adsorbed OH on Mo(321) (cyclopentadienyl precoverage 2.4 nm⁻²), 1.67 nm² cell
functional: optB88-vdW//rev-vdW-DF2
remark: the same calculation in rev-vdW-DF2 missed its lab check on clean surfaces; the layer rearranges into a lower form than its reference; the clean surface's cell may differ in width
change in adsorption energy from the clean surface (positive if weaker): 0.19 eV

RuCl₂(CO)₃ adsorbed on Zn-precovered Ru(0001) with 15.7 Zn atoms per nm², 1.59 nm² cell
functional: RPBE//rev-vdW-DF2
remark: the same calculation in rev-vdW-DF2 missed its lab check on clean surfaces; it may split as it lands; an adsorbed state may be short-lived; the clean surface's cell may differ in width
change in adsorption energy from the clean surface (positive if weaker): 1.93 eV

IrCp(CO)2 adsorbed on Ir(111) precovered with 7.4 O per nm², 1.61 nm² cell
functional: rev-vdW-DF2
remark: this method missed its lab check on clean surfaces; an adsorbate's ring lies on the surface, and has nearly left its metal; it binds differently on the clean surface
change in adsorption energy from the clean surface (positive if weaker): 1.22 eV

OH adsorbed on Rh(111) precovered with 1.3 (Cp) per nm², 1.57 nm² cell
functional: RPBE//rev-vdW-DF2
remark: the same calculation in rev-vdW-DF2 missed its lab check on clean surfaces; the clean surface's cell may differ in width
change in adsorption energy from the clean surface (positive if weaker): -0.08 eV

Co(iPr-amd)2 adsorbed on Co/Si-terminated CoSi(100) precovered with 0.6 iPr-amd per nm², 1.56 nm² cell, iPr-amd: N,N'-diisopropylacetamidinate
functional: optB88-vdW//rev-vdW-DF2
remark: the same calculation in rev-vdW-DF2 missed its lab check on clean surfaces; an adsorbed state may be short-lived; close to its periodic image, so may depend on the cell's size
change in adsorption energy from the clean surface (positive if weaker): 1.21 eV

Si3H8 adsorbed on Si-terminated Mo3Si(110) precovered with 3.7 N(CH3)2 per nm², 1.35 nm² cell
functional: rev-vdW-DF2
remark: this method missed its lab check on clean surfaces; the layer rearranges into a higher form than its reference, and a lower one may exist; an adsorbate has partly split; it may split as it lands; the search may have missed a lower arrangement of the layer
change in adsorption energy from the clean surface (positive if weaker): 0.64 eV

SiH₃N(CH₃)₂ on silicon-terminated tetragonal MoSi₂(112) with a pre-existing CO coverage of 8.1 per nm², 1.24 nm² cell
functional: r²SCAN+rVV10//rev-vdW-DF2
remark: the same calculation in rev-vdW-DF2 missed its lab check on clean surfaces; the surface itself rearranges; the layer rearranges into a lower form than its reference; the layer has a lower arrangement that the search missed; may include a further rebuilding of the surface; it binds differently on the clean surface
change in adsorption energy from the clean surface (positive if weaker): 0.97 eV